| compound | symmetry | method | remark | mixing energy relative to Ba3Ta2O8 and Ca3Ta2O8 in the R-3m structure [meV/atom] |
|---|---|---|---|---|
| rhombohedral Ta2Ca2BaO8 | R3m, #160 | MS-B86bl | doubtful: the cell and its end members may not have kept one structure | 50.38 |